Calculated properties

According to r2SCAN+rVV10, a C atom (in C9H17N2Zr; bonded to H, 2 C and Zr; one of 5 alike) of the adsorbed product of the step O-H* + ZrCp(NMe2)3 → O-Zr(C5H5)(NMe2)2* + HNMe2 on OH/H-terminated Ge(100)-(2×1) (one of each per dimer, all OH on the same side of the dimer row) (at a coverage of 0.78/nm²) (remark: the product may have lower forms) has a d_C-H of 1.08 Å, a min. C-C bond distance of 1.41 Å, a max. C-C bond distance of 1.42 Å, a d_C-Zr of 2.55 Å and a vertical offset Δz from the highest non-H atom of the pre-adsorption surface of 3.6 Å.
At the r2SCAN+rVV10 level, a C atom (in C3H9Si; bonded to 3 H and Si; one of 3 alike) of reacted SiMe3Cl (split into C3H9Si (on O) and Cl (on Al)) on hydroxylated α-Al2O3(1-102) (4.1 terminal OH/nm², 4.1 bridging OH/nm²) (at a coverage of 0.82/nm²) (remark: other products may be lower) shows a d_C-H of 1.09 Å, a d_C-Si of 1.86 Å and a vertical offset Δz from the highest non-H atom of the pre-adsorption surface of 3.0 Å.
At the r2SCAN+rVV10 level, a C atom (bonded to 2 H, O and C; one of 3 alike) of intact adsorbed (3-aminopropyl)triethoxysilane on ruthenium (0001) bearing a complete H adlayer in the fcc positions (at a coverage of 0.63/nm²) (remark: at best metastable, as a reacted form is lower) shows a d_C-H of 1.09 Å, a d_C-O of 1.44 Å, a length of the C–C bond of 1.51 Å and a vertical offset Δz from the highest non-H atom of the pre-adsorption surface of 4.0 Å.
At the r2SCAN+rVV10 level, a C atom (bonded to 3 H and C; one of 2 alike) of intact adsorbed ZnEt2 on amorphous HfO2 with 6.7 F atoms/nm² (at a coverage of 0.84/nm²) (remark: one small patch, and a learned potential made the glass; the surface is metastable, as it has a lower form; a bond of the surface opens) shows a d_C-H of 1.09 Å, a length of the C–C bond of 1.53 Å and a vertical offset Δz from the highest non-H atom of the pre-adsorption surface of 0.6 Å.
According to r2SCAN+rVV10, a C atom (in C2H5Zn; bonded to 2 H, C and Zn) of the adsorbed product of the step ZnEt2 → ZnEt* + Et* on pristine platinum (111) substrate (at a coverage of 0.94/nm²) (remark: the program warned about the relaxation's electronic state; the product may have lower forms) has a d_C-H of 1.09 Å, a length of the C–C bond of 1.52 Å, a d_C-Zn of 1.95 Å and a vertical offset Δz from the highest non-H atom of the pre-adsorption surface of 3.9 Å.
According to r2SCAN+rVV10, a C atom (bonded to H, 2 C and Sc, and to Cu of the surface) of intact adsorbed ScCp3 on pristine copper (111) substrate (at a coverage of 1.14/nm²) (remark: partly dissociated, with a bond stretched by over 18%) has a d_C-H of 1.12 Å, a length of the C–C bond of 1.44 Å, a d_C-Sc of 2.62 Å, a carbon–copper bond distance to the surface of 2.38 Å and a vertical offset Δz from the highest non-H atom of the pre-adsorption surface of 2.3 Å.